{"formula": "a free-standing (100) film of 8 cation layers cut from tetragonal (P42/nmc) HfO2", "case": "indexed on a 3.6 × 3.6 × 5.2 Å cell, with 3 NH3 taken up on each face per 37 Å² cell", "xc": "r2SCAN+rVV10", "remark": "not checked against measurements; some molecules are loosely bound and turn easily; sensitive to the arrangement of H", "vertical distance from cation layer 7 to cation layer 8, counted from the face where the vacuum level is higher [angstrom]": 1.503}